Computed values

When Cs2SrU2O7 (I4/mmm) is calculated with r2SCAN+U, the magnitude of the Sr quadrupole coupling constant is 4.19 MHz and the highest-frequency Sr NQR line is 0.699 MHz.
When K2PaCl4F2 (C2/m) is calculated with r2SCAN+rVV10, the heat of formation is -2.81 eV atom⁻¹.